| compound | symmetry | system | method | result |
|---|---|---|---|---|
| MnFeNi6 | Cmmm | +3% biaxial strain in the (001) plane | RPBE | density of states within about 0.4 eV of the Fermi energy 0.777 states/eV per atom; spin polarization around the Fermi energy -31.48 %; largest local spin magnetic moment μ_spin 3.417 μB |
| HfMoSi | Pnma | - | PBEsol | density of states within about 0.4 eV of the Fermi energy 0.438 states/eV per atom |